Computed values

According to r²SCAN+rVV10, a Pca2_1 Hf0.5Zr0.5O2 (101) slab in vacuum (16 cation layers) (spontaneous polarization along c, Hf/Zr/Hf/Zr plane sequence, bare slab) (remark: this method missed its lab check; it may have no barrier to the lower form; only metastable) has a change from the bulk in the spacing between cation layers 1 and 2 (counted from the polarization's positive face) of -25.9 %, a change from the bulk in the spacing between cation layers 2 and 3 (counted from the polarization's positive face) of 13.3 %, a change from the bulk in the spacing between cation layers 3 and 4 (counted from the polarization's positive face) of -5.5 %, a change from the bulk in the spacing between cation layers 4 and 5 (counted from the polarization's positive face) of 1.7 %, a change from the bulk in the spacing between cation layers 5 and 6 (counted from the polarization's positive face) of 0.8 % and a change from the bulk in the spacing between cation layers 6 and 7 (counted from the polarization's positive face) of 0.8 %.
At the r²SCAN+rVV10 level, an m-ZrO2 (001) slab in vacuum (P21/c, 6 cation layers) (27 Å² surface cell, 4 H2O added to each of the top and bottom faces) (remark: not checked against measurements) shows a change from the bulk in the spacing between cation layers 1 and 2 (counted from the surface, mean of both faces) of 0.7 %, a change from the bulk in the spacing between cation layers 2 and 3 (counted from the surface, mean of both faces) of -0.1 % and a change from the bulk in the spacing between cation layers 3 and 4 (counted from the surface, mean of both faces) of 0.2 %.
According to r²SCAN+rVV10, an m-HfO2 (001) slab in vacuum (P21/c, 6 cation layers) (26 Å² surface cell, 2 NH3 added to each of the top and bottom faces) (remark: not checked against measurements) has a change from the bulk in the spacing between cation layers 1 and 2 (counted from the surface, mean of both faces) of 0.6 %, a change from the bulk in the spacing between cation layers 2 and 3 (counted from the surface, mean of both faces) of -0.1 % and a change from the bulk in the spacing between cation layers 3 and 4 (counted from the surface, mean of both faces) of 0.1 %.